GaInO3 (No. 155), substitutional zinc on the indium site, substitution level 1/8 by DFT-PBEsol -> net spin moment of the cell 0.999 μB, largest spin moment on one atom 0.087 μB
zinc-blende aluminum arsenide, substitutional silicon on the aluminum site, substitution level 1/16 by LAK (remark: doubtful: the moment doesn't fit the electron count, so bands are partly filled on this k-mesh) -> net spin moment of the cell 0.704 μB, largest spin moment on one atom 0.067 μB
Ca3GeO (No. 74), neutral hydrogen in an interstitial position, 30 atoms per supercell by r2SCAN+D3(BJ)-ATM (remark: doubtful) -> net spin moment of the cell 0.259 μB, largest spin moment on one atom 0.030 μB
cristobalite-type BPO4 (I-4), neutral P vacancy, 30-atom cell by PW91 -> net spin moment of the cell 1 μB, largest spin moment on one atom 0.234 μB
Ba3ZrTi2O9 (P-3m1), neutral O interstitial, 30-atom cell by DFT-PBE -> net spin moment of the cell 2 μB, largest spin moment on one atom 0.772 μB
CsGeBrI2 (No. 25), substitutional selenium on the iodine site (site 1 of 3), Se doping level: 25% by B3LYP (remark: doubtful) -> net spin moment of the cell 0.332 μB, largest spin moment on one atom 0.147 μB
ordered Hf0.5Zr0.5Se2 (No. 164), substitutional bromine on the selenium site (next to 3 Zr), +1.5% equibiaxial strain parallel to (0001), Br doping level 6.25% by DFT (LDA) (remark: doubtful) -> net spin moment of the cell 0.070 μB, largest spin moment on one atom 0.009 μB
CdZn5O6 (Pmm2), Ni substituting for Zn (site 1 of 3), 1 in 10 by DFT-PBE -> net spin moment of the cell 2.063 μB, largest spin moment on one atom 1.564 μB
1T-tin diselenide (No. 164), substitutional indium on the tin site, substitution level 1/9 by PBEsol0 (remark: doubtful) -> net spin moment of the cell 1 μB
thallium hexafluorophosphate (No. 166), substitutional cadmium on the thallium site, (0001) biaxial strain ε∥ = -1% (ordered-cell indexing), 1 of 4 sublattice sites by DFT (LDA) -> net spin moment of the cell 1 μB, largest spin moment on one atom 0.956 μB
HfTiO4 (Pmn21), Sb substituting for Ti, 1 in 4 by DFT-PBE -> net spin moment of the cell 1 μB, largest spin moment on one atom 0.229 μB
rutile tin dioxide, neutral fluorine in an interstitial position, 24 atoms per supercell by DFT (LDA) -> net spin moment of the cell 1 μB, largest spin moment on one atom 0.316 μB